Computed values

r2SCAN predicts that HoAgSn (space group P63mc) has a formation energy per atom of -0.65 eV per atom.
r2SCAN+rVV10 gives NaZnSbSe3 (space group P21/m) a formation energy per atom of -0.70 eV per atom.